With PBEsol, we obtain for Ti4CoBi2 [I4/mcm, no. 140] a density of states within about 0.4 eV of the Fermi level of 0.973 states/eV per atom.
With r2SCAN+SOC, we obtain for an yttrium atom occupying a hafnium lattice site (YHf) (12-fold site) in Hf5Te4 [I4/m, no. 87] (doped with 6.67% yttrium) a density of states within about 0.4 eV of the Fermi level of 0.571 states/eV per atom.
With r2SCAN, we obtain for Cu3AsSe4 [P-43m, no. 215] a density of states within about 0.4 eV of the Fermi level of 0.439 states/eV per atom.
With HISS, we obtain for Fe25Ir2 [R3m] (far pair) a density of states within about 0.4 eV of the Fermi level of 0.387 states/eV per atom, a spin polarisation near the Fermi level of -48.13 % and a largest spin moment on one atom of 3.071 μB.
With optPBE-vdW, we obtain for A15 V3Ge [Pm-3n] a density of states within about 0.4 eV of the Fermi level of 1.307 states/eV per atom.
With HSE06, we obtain for a neutral W vacancy (site 1 of 5) in W5AlN6 [P3m1] (48-atom cell) a density of states within about 0.4 eV of the Fermi level of 0.388 states/eV per atom.
Calculations on a neutral silver-site vacancy (VAg) (site 1 of 5) in PdAg15 [P-6m2, no. 187] (32 atoms/cell) with LDA yield a density of states within about 0.4 eV of the Fermi level of 0.302 states/eV per atom.
With vdW-DF3-opt2, we obtain for a zinc atom occupying a platinum lattice site (ZnPt) in RuPt [P4/nmm, no. 129] (substitution level 1/16) a density of states within about 0.4 eV of the Fermi level of 0.926 states/eV per atom.
With MS0, we obtain for a gallium atom occupying an arsenic lattice site (GaAs) in La2Ir4AsP3 [P-4m2, no. 115] (substitution level 1/4) a density of states within about 0.4 eV of the Fermi level of 0.480 states/eV per atom.
With optPBE-vdW, we obtain for a neutral Hf-on-Zr antisite in Hf2ZrAl [P4/mmm] (32-atom cell) a density of states within about 0.4 eV of the Fermi level of 0.817 states/eV per atom.
Calculations on RhCuSe4 [P2/m, no. 10] with PBEsol yield a density of states within about 0.4 eV of the Fermi level of 0.303 states/eV per atom.
With r2SCAN+D3(BJ)-ATM, we obtain for an arsenic atom occupying a silicon lattice site (AsSi) (12-fold site) in Ti10Si7 [P-31m, no. 162] (substitution level 1/14) a density of states within about 0.4 eV of the Fermi level of 0.635 states/eV per atom.
Calculations on Si3C4 [Imm2] with HSE06 yield a density of states within about 0.4 eV of the Fermi level of 0.093 states/eV per atom.
With PBEsol, we obtain for a carbon atom occupying a phosphorus lattice site (CP) in HfRh6SiP3 [P-6, no. 174] (doped with 16.7% carbon) a density of states within about 0.4 eV of the Fermi level of 0.452 states/eV per atom.
Calculations on a neutral tin-site vacancy (VSn) in La5Sn3Br [P6_3/mcm, no. 193] (36 atoms/cell) with PBEsol yield a density of states within about 0.4 eV of the Fermi level of 0.913 states/eV per atom.
With r2SCAN, we obtain for MgCd3Ta4Cu16 [P-43m, no. 215] a density of states within about 0.4 eV of the Fermi level of 0.638 states/eV per atom and an energy of mixing from MgTaCu4 and CdTaCu4 in the F-43m structure of -2.804 meV/atom.
With r2SCAN, we obtain for a neutral nickel-site vacancy (VNi) (12-fold site) in Ni2CuAl5 [R3m, no. 160] (32 atoms/cell) a density of states within about 0.4 eV of the Fermi level of 0.393 states/eV per atom.
Calculations on Ca2Au3InAl4 [P-4m2, no. 115] with PBEsol yield a density of states within about 0.4 eV of the Fermi level of 0.402 states/eV per atom.
With PBEsol, we obtain for Ge substituting for Ga (next to 1 Ga and 3 Pt) in Y3PtGa3 [P-1] (1 in 12) a density of states within about 0.4 eV of the Fermi level of 0.685 states/eV per atom.
With r2SCAN+rVV10, we obtain for a chlorine atom occupying an arsenic lattice site (ClAs) in NiAs-type AlAs [P6_3/mmc, no. 194] (substitution level 1/18) a density of states within about 0.4 eV of the Fermi level of 0.124 states/eV per atom.
Calculations on a nitrogen atom occupying a carbon lattice site (NC) in Ti2TlC MAX phase (substitution level 1/8) with SG4 yield a density of states within about 0.4 eV of the Fermi level of 0.364 states/eV per atom.
Calculations on Ga4Al2PBi4Sb [P1, no. 1] with r2SCAN yield a density of states within about 0.4 eV of the Fermi level of 0.051 states/eV per atom and an energy of mixing from Ga4Al2PSb5 and Ga4Al2PBi5 in the R3 structure of -1.227 meV/atom.
With HISS, we obtain for a tin atom occupying a nickel lattice site (SnNi) in NiB [Cmcm, no. 63] (substitution level 1/12) a density of states within about 0.4 eV of the Fermi level of 0.221 states/eV per atom.
With r2SCAN, we obtain for Magnéli phase Ti6O11 [P-1] a density of states within about 0.4 eV of the Fermi level of 0.427 states/eV per atom, a spin polarisation near the Fermi level of 52.95 % and a largest spin moment on one atom of 0.389 μB.